Compound, Case, Theory, Result
third transition state in the aqueous cleavage of the Si-Sb bond of Si(OH)3-SbH2 (a cluster model of antimony-doped silicon) by HF2⁻, "3 further explicit waters, etchant at 1 mol/L, associative path; at this point: H transfer", ωB97M-V/SMD//B3LYP-D4, charge of the central Si in Knizia's intrinsic atomic orbital scheme 2.00 e; IAO charge on the leaving Sb -0.26 e
"third transition state in the aqueous cleavage of the Si-Ge bond of Si(OH)2-Ge on an edge of a ten-atom cage cut from silicon and capped with H, as on a (100) face, with Si elsewhere (a cluster model of SiGe) by OH⁻", "3 further explicit waters, etchant at 1 mol/L, associative path; at this point: H transfer", ωB97M-V/SMD//B3LYP-D4, charge of the central Si in Knizia's intrinsic atomic orbital scheme 1.57 e; IAO charge on the leaving Ge -0.27 e
the fourth transition state in the aqueous cleavage of the Si-Si bond of Si(OH)3-SiF3 (a cluster model of silicon) by OH⁻, "3 further explicit waters, etchant at 1 mol/L, associative path; at this point: Si-O forms and 2 H transfers", ωB97M-V/SMD//B3LYP-D4, charge of the central Si in Knizia's intrinsic atomic orbital scheme 1.89 e; IAO charge on the leaving Si 1.27 e
third transition state in the aqueous cleavage of the Si-Si bond of SiH(OH)-SiH2 in the ring SiH(OH)(SiH2)5 (a cluster model of amorphous silicon) by OH⁻, "3 further explicit waters, etchant at 1 mol/L, associative path; at this point: H transfer", ωB97M-V/SMD//B3LYP-D4, charge of the central Si in Knizia's intrinsic atomic orbital scheme 1.24 e; IAO charge on the leaving Si -0.08 e
fourth transition state in the aqueous cleavage of the Si-Sb bond of SiF3-SbH2 (a cluster model of antimony-doped silicon) by F⁻, "3 further explicit waters, etchant at 1 mol/L, associative path; at this point: H transfer", ωB97M-V/SMD//B3LYP-D4, charge of the central Si in Knizia's intrinsic atomic orbital scheme 2.07 e; IAO charge on the leaving Sb -0.32 e
the second intermediate in the aqueous cleavage of the Si-Si bond of Si(SiH3)3-SiH3 (a cluster model of silicon) by water (helped by H3PO4), "3 further explicit waters, etchant at 1 mol/L, associative path; at this point: with the bond broken and a new group on the center", ωB97M-V/SMD//B3LYP-D4, charge of the central Si in Knizia's intrinsic atomic orbital scheme 0.46 e; IAO charge on the leaving Si -0.19 e; Si–O Wiberg index for the newly created bond 0.70
second intermediate in the aqueous cleavage of the Si-Si bond of Si(SiH3)F2-SiH3 (a cluster model of silicon) by water, "6 further explicit waters, in pure water, associative path; at this point: with the bond broken and a new group on the center", ωB97M-V/SMD//B3LYP-D4, charge of the central Si in Knizia's intrinsic atomic orbital scheme 1.62 e; IAO charge on the leaving Si -0.22 e; Si–O Wiberg index for the newly created bond 0.81
the second transition state in the aqueous cleavage of the Si-Si bond of Si(OH)3-Si(GeH3)3 (a cluster model of SiGe) by water, "3 further explicit waters, in pure water, direct path with no adduct; at this point: H transfer", ωB97M-V/SMD//B3LYP-D4, charge of the central Si in Knizia's intrinsic atomic orbital scheme 1.97 e; IAO charge on the leaving Si -0.25 e
third intermediate in the aqueous cleavage of the Si-Si bond of SiF3-SiH2PH2 (a cluster model of phosphorus-doped silicon) by HF2⁻, "3 further explicit waters, etchant at 1 mol/L, associative path; at this point: with the bond broken and a new group on the center", ωB97M-V/SMD//B3LYP-D4, charge of the central Si in Knizia's intrinsic atomic orbital scheme 2.10 e; IAO charge on the leaving Si -0.19 e